Relaxed structures from a DFT study of Cl on S's site in WS2 (P63/mmc)

They can include metastable forms and reference structures, such as a clean host or a free molecule. Learned potentials proposed many of the starting structures, and made any amorphous part.

A periodic cell (ClS79W40, net moment 1 μB), relaxed in HSE06:
120
Lattice="6.306 -10.9223 0 3.153 0 12.323 -11.0355 -8.1917 0" pbc="T T T"
S -3.155 -18.204 1.529
S -4.731 -15.475 1.526
S -1.577 -15.474 1.527
S -6.308 -12.742 1.526
S -3.154 -12.742 1.525
S 0 -12.742 1.529
S 3.149 -12.744 1.536
S -7.884 -10.012 1.529
S -4.731 -10.011 1.526
S -1.577 -10.012 1.527
S 1.577 -10.013 1.528
S 4.729 -10.013 1.531
S -6.307 -7.281 1.528
S -3.153 -7.281 1.528
S -0.001 -7.281 1.528
S 3.152 -7.283 1.527
S -4.73 -4.551 1.529
S -1.577 -4.55 1.531
S 1.575 -4.551 1.53
S 0.003 -1.822 1.537
W -4.73 -17.293 3.083
W -1.577 -17.293 3.082
W -6.307 -14.563 3.08
W -3.154 -14.562 3.079
W -0.001 -14.563 3.082
W -7.883 -11.832 3.082
W -4.73 -11.832 3.079
W -1.577 -11.832 3.08
W 1.575 -11.831 3.086
W 4.729 -11.833 3.087
W -9.458 -9.101 3.086
W -6.306 -9.102 3.081
W -3.153 -9.102 3.08
W 0 -9.101 3.081
W 3.152 -9.102 3.083
W -4.73 -6.372 3.082
W -1.577 -6.372 3.083
W 1.577 -6.372 3.082
W -3.154 -3.642 3.086
W 0 -3.642 3.087
S -3.153 -18.202 4.639
S -4.73 -15.471 4.634
S -1.578 -15.471 4.634
S -6.305 -12.742 4.634
S -3.154 -12.742 4.633
S -0.003 -12.742 4.637
S 3.151 -12.743 4.64
S -7.881 -10.012 4.637
S -4.73 -10.012 4.634
S -1.577 -10.012 4.635
S 1.575 -10.01 4.637
S 4.729 -10.011 4.638
S -6.306 -7.282 4.635
S -3.154 -7.283 4.636
S 0 -7.282 4.636
S 3.153 -7.281 4.636
S -4.732 -4.552 4.637
S -1.577 -4.553 4.64
S 1.578 -4.552 4.638
S 0.001 -1.82 4.641
S -1.54 -17.262 7.637
S 6.278 -9.073 7.636
S 3.16 -14.56 7.689
S -3.148 -14.549 7.672
S 0.015 -14.549 7.676
S -4.728 -11.825 7.686
S -1.569 -11.826 7.683
S 1.589 -11.83 7.688
S 4.748 -11.85 7.7
S -6.317 -9.118 7.7
S -3.154 -9.102 7.689
S 0.005 -9.099 7.686
S 3.157 -9.104 7.685
S -4.726 -6.374 7.686
S -1.574 -6.371 7.687
S 1.578 -6.363 7.687
S 4.724 -6.359 7.674
S -0.001 -3.625 7.7
S 3.158 -3.622 7.699
S 1.58 -0.913 7.733
W 7.887 -9.936 9.134
W -1.564 -15.463 9.219
W 1.579 -15.47 9.237
W -3.147 -12.736 9.234
W 0.007 -12.739 9.238
W 3.159 -12.744 9.249
W -4.727 -10.012 9.248
W -1.571 -10.01 9.24
W 1.582 -10.009 9.24
W 4.743 -10.014 9.233
W -6.312 -7.283 9.234
W -3.151 -7.281 9.241
W 0.003 -7.28 9.24
W 3.159 -7.278 9.234
W 6.304 -7.273 9.217
W -1.577 -4.556 9.245
W 4.736 -4.553 9.241
W 1.58 -4.547 9.249
W -0.003 -1.834 9.275
W 3.162 -1.832 9.275
S -1.597 -17.296 10.764
S -3.148 -14.564 10.774
S 0.001 -14.562 10.789
S 3.151 -14.567 10.799
S -4.72 -11.836 10.797
S -1.571 -11.831 10.792
S 1.579 -11.829 10.796
S 4.723 -11.822 10.804
S -6.292 -9.092 10.804
S -3.146 -9.1 10.796
S 0.006 -9.1 10.795
S 3.167 -9.1 10.787
S 6.336 -9.106 10.763
S -4.735 -6.371 10.788
S -1.576 -6.378 10.797
S 1.583 -6.375 10.794
S 4.741 -6.379 10.788
S -0.01 -3.668 10.808
S 3.171 -3.668 10.806
Cl 1.58 -1.097 11.007

A periodic cell (ClS79W40, charge +1), relaxed in HSE06:
120
Lattice="6.306 -10.9223 0 3.153 0 12.323 -11.0355 -8.1917 0" pbc="T T T"
S -3.153 -18.204 1.528
S -4.73 -15.474 1.527
S -1.577 -15.474 1.527
S -6.307 -12.743 1.527
S -3.154 -12.743 1.526
S -0.001 -12.743 1.527
S 3.152 -12.744 1.53
S -7.883 -10.013 1.527
S -4.73 -10.013 1.526
S -1.577 -10.013 1.526
S 1.576 -10.013 1.527
S 4.729 -10.012 1.53
S -6.307 -7.282 1.527
S -3.154 -7.282 1.526
S -0.001 -7.282 1.527
S 3.152 -7.282 1.528
S -4.73 -4.552 1.527
S -1.577 -4.552 1.527
S 1.576 -4.552 1.528
S 0 -1.821 1.53
W -4.729 -17.294 3.082
W -1.576 -17.294 3.081
W -6.306 -14.564 3.081
W -3.153 -14.563 3.08
W 0 -14.563 3.08
W -7.883 -11.833 3.081
W -4.73 -11.833 3.08
W -1.577 -11.833 3.08
W 1.575 -11.832 3.081
W 4.729 -11.833 3.085
W -9.458 -9.102 3.081
W -6.306 -9.102 3.081
W -3.153 -9.102 3.08
W -0.001 -9.102 3.08
W 3.152 -9.102 3.082
W -4.73 -6.372 3.08
W -1.577 -6.372 3.08
W 1.576 -6.372 3.081
W -3.153 -3.642 3.081
W 0 -3.642 3.082
S -3.152 -18.204 4.635
S -4.729 -15.473 4.635
S -1.576 -15.473 4.634
S -6.306 -12.743 4.634
S -3.153 -12.743 4.634
S -0.001 -12.743 4.634
S 3.151 -12.744 4.635
S -7.882 -10.012 4.635
S -4.729 -10.013 4.634
S -1.577 -10.013 4.634
S 1.575 -10.012 4.635
S 4.729 -10.012 4.636
S -6.306 -7.282 4.634
S -3.153 -7.282 4.634
S -0.001 -7.282 4.635
S 3.153 -7.282 4.635
S -4.73 -4.552 4.635
S -1.577 -4.553 4.635
S 1.577 -4.552 4.635
S 0.001 -1.821 4.636
S -1.585 -17.293 7.687
S -3.148 -14.563 7.687
S 0.002 -14.565 7.685
S 3.153 -14.567 7.686
S -4.723 -11.834 7.686
S -1.571 -11.833 7.683
S 1.582 -11.835 7.684
S 4.737 -11.847 7.687
S -6.305 -9.116 7.687
S -3.148 -9.105 7.684
S 0.008 -9.102 7.683
S 3.165 -9.105 7.686
S 6.323 -9.1 7.687
S -4.734 -6.378 7.687
S -1.575 -6.373 7.684
S 1.583 -6.366 7.686
S 4.738 -6.37 7.686
S -0.005 -3.634 7.687
S 3.166 -3.633 7.687
S 1.58 -0.912 7.727
W -1.572 -15.472 9.244
W 1.576 -15.477 9.24
W -3.146 -12.743 9.241
W 0.004 -12.743 9.238
W 3.153 -12.746 9.243
W -4.721 -10.015 9.244
W -1.569 -10.013 9.238
W 1.584 -10.014 9.237
W 4.744 -10.019 9.241
W 7.887 -9.99 9.247
W -6.312 -7.289 9.242
W -3.152 -7.286 9.238
W 0.004 -7.281 9.237
W 3.161 -7.281 9.238
W 6.312 -7.279 9.244
W -1.577 -4.556 9.243
W 4.738 -4.553 9.244
W 1.581 -4.542 9.241
W -0.017 -1.834 9.247
W 3.178 -1.834 9.247
S -1.567 -17.285 10.801
S -3.147 -14.559 10.799
S 0.006 -14.561 10.796
S 3.151 -14.569 10.796
S -4.719 -11.835 10.798
S -1.569 -11.831 10.794
S 1.578 -11.832 10.794
S 4.721 -11.835 10.799
S -6.289 -9.105 10.8
S -3.142 -9.103 10.794
S 0.009 -9.101 10.791
S 3.162 -9.104 10.791
S 6.306 -9.093 10.8
S -4.73 -6.377 10.793
S -1.575 -6.378 10.793
S 1.582 -6.37 10.791
S 4.734 -6.373 10.796
S -0.003 -3.654 10.799
S 3.164 -3.652 10.8
Cl 1.581 -0.912 10.857
